Simulation summary

At the PET-OMat-S (machine-learned potential) level, Ti2VRh [P4/mmm] shows a bulk modulus of 158 GPa.

At the HSE12s level, Sn$_3$Ge$_2$C [I$\bar{4}$m2, no. 119] (uniaxial [001] strain of +1%) shows a density of states within about 0.2 eV of the Fermi level of 0.060 states/eV per atom, an energy relative to the unstrained cell of 0.698 meV/atom and a uniaxial stress, positive in tension of 0.894 GPa.

According to MACE-MPA-0 (machine-learned potential), cubic Laves phase NbCo$_2$ (+3% biaxial strain in (001), no Poisson relaxation) has an energy relative to the unstrained cell of 32.78 meV/atom and a mean in-plane stress, positive in tension of 12.78 GPa.

According to r²SCAN, BaZnOPo [P6$_3$mc, no. 186] (remark: without LO-TO splitting) has a highest zone-center phonon of 567 cm-1.

At the HSE06 level, AgZn$_2$ [P$\bar{3}$m1, no. 164] (lattice parameters set to PtZn$_2$ values) shows a lowest optical phonon at the zone centre (negative if imaginary) of 90.87 cm⁻¹.

At the LDA level, SnHg4Se5 [I-4] shows a volume of 29.5 Å³/atom.

According to r²SCAN, Zr$_6$C$_2$B [P$\bar{3}$1m, no. 162] has a resistivity from phonons at 300 K (in the basal plane) of 31.99 μΩ cm, a resistivity from phonons at 300 K (along c) of 46.39 μΩ cm, an electron-phonon coupling constant λ of 0.302 and an electrons' mean free path at 300 K of 5.296 nm.

According to r²SCAN, ZnTa$_2$O$_6$ [C2/m, no. 12] has a formation energy of -2.71 eV/atom.